Task: estimate the DFT (PBE) result for orthorhombic GeSc2Se2Te2 (Imm2, orthorhombic) (-1.2% axial strain in the [001] direction).
Answer: conduction-band effective mass 0.45 m0